Computed values

r2SCAN run on PtO2 (Pa-3, cubic), (111) plane strained biaxially by -2.4% finished: length of lattice vector a = 4.881 angstrom, mass per unit volume = 12.98 g/cc, nearest-neighbor distance averaged over all atoms = 1.984 angstrom, shortest O–neighbor distance in the first coordination shell = 1.970 angstrom, distance from oxygen to the furthest atom in its first coordination sphere = 2.017 angstrom, ε_⊥ (normal to the (111) plane) = 1.629 %; vs expt.: unstrained PtO2 (P-3m1): density = 10.2 g/cm³